KPd2P2 in No. 139 by BEEF-vdW -> compression modulus 34 GPa